With DFT (r2SCAN), we obtain for the Ti-Fe-Pt compound TiFePt2 (space group P4/mmm, tetragonal) a density of 14.28 g/cm³, an energy above competing phases of 14 meV/atom, a cohesive energy of 5.94 eV/atom and a states at Fermi level of 0.37 per eV per atom.
With r2SCAN+rVV10, we obtain for Al2GeTe (space group I-42d, tetragonal) a density of 3.98 g/cm³, an energy above competing phases of -1 meV/atom and a cohesive energy of 3.76 eV/atom.
Calculations on Ruddlesden-Popper Ba2ZrO4 (space group I4/mmm) with DFT (r2SCAN) yield a density of 6.02 g/cm³, an energy above competing phases of -9 meV/atom and a cohesive energy of 6.40 eV/atom.
Calculations on vanadium telluride (V9Te8) (space group P1, triclinic) with r2SCAN+rVV10 yield a density of 6.40 g/cm³, an energy above competing phases of 67 meV/atom, a cohesive energy of 4.32 eV/atom and a states at Fermi level of 0.39 per eV per atom.
Calculations on trigonal Fe3B7O13I boracite with r2SCAN+U yield a density of 4.16 g/cm³ and an energy above competing phases of -47 meV/atom.
Calculations on sodium orthovanadate (Na3VO4) (space group Pmn21, orthorhombic) with DFT (r2SCAN) yield a density of 2.60 g/cm³, an energy above competing phases of -82 meV/atom and a cohesive energy of 4.75 eV/atom. When Na3VO4 (cubic) is measured, the density is 2.722 g/cm³.
Calculations on Na2BSO4F3 (space group P-1, triclinic) with DFT (r2SCAN) yield a density of 2.69 g/cm³, an energy above competing phases of -15 meV/atom and a cohesive energy of 4.73 eV/atom.
Calculations on SnGeO4 (space group P-421m, tetragonal) with DFT (r2SCAN) yield a density of 6.63 g/cm³, an energy above competing phases of 41 meV/atom and a cohesive energy of 4.89 eV/atom.
Calculations on FeNiSi (space group Pnma) with DFT (r2SCAN) yield a density of 7.10 g/cm³, an energy above competing phases of 113 meV/atom, a cohesive energy of 4.94 eV/atom and a states at Fermi level of 0.49 per eV per atom.
With r2SCAN+U, we obtain for calcium molybdenum oxide (CaMo2O4) (space group I41/amd, tetragonal) a density of 5.15 g/cm³.
With DFT (r2SCAN), we obtain for the Ni-Pt-Al compound Ni2PtAl3 (space group P4/mmm, tetragonal) a density of 8.62 g/cm³, an energy above competing phases of 48 meV/atom, a cohesive energy of 5.07 eV/atom and a states at Fermi level of 0.36 per eV per atom.
Calculations on AuCu3-type YTl3 (space group Pm-3m, cubic) with DFT (r2SCAN) yield a density of 11.00 g/cm³, an energy above competing phases of -21 meV/atom, a cohesive energy of 2.89 eV/atom and a states at Fermi level of 0.49 per eV per atom.
With DFT (r2SCAN), we obtain for scheelite hafnium germanate a density of 8.44 g/cm³, an energy above competing phases of -18 meV/atom and a cohesive energy of 6.43 eV/atom.
With DFT (r2SCAN), we obtain for CaB2C6 (space group Amm2) a density of 2.16 g/cm³ and a cohesive energy of 6.89 eV/atom.
With DFT (r2SCAN), we obtain for the Pu-Ga compound PuGa4 (space group Imma, orthorhombic) a density of 9.21 g/cm³, an energy above competing phases of 20 meV/atom, a cohesive energy of 3.30 eV/atom and a states at Fermi level of 0.47 per eV per atom.
With DFT (r2SCAN), we obtain for Zr2CoCuSn2 (space group P3m1) a density of 8.04 g/cm³, an energy above competing phases of -17 meV/atom, a cohesive energy of 4.89 eV/atom and a states at Fermi level of 0.08 per eV per atom.